{"compound": "Nb2WTiC4", "space_group": "P3m1", "method": "LDA", "cell volume per atom [Å3/atom]": 10.7}
{"compound": "As4Se3SCl4", "space_group": "Cm", "method": "optB88-vdW", "calculated VBM–CBM gap [eV]": 1.05}
{"compound": "Zn6S3Se2Te", "space_group": "P-4m2", "method": "PBEsol", "remark": "doubtful", "directionally averaged hole effective mass (harmonic mean) [m0]": 0.464}
{"compound": "In6AsP3Sb2", "space_group": "P1", "method": "PBEsol", "G_VRH [GPa]": 26.49, "Hill-averaged Young's modulus [GPa]": 68.51, "Poisson's ratio ν_H in the Hill approximation": 0.293, "Vickers hardness H_V from an empirical formula [GPa]": 4.000, "longitudinal wave speed c_L in a polycrystal [km s⁻¹]": 4.129, "shear sound speed (polycrystalline) [km s⁻¹]": 2.233}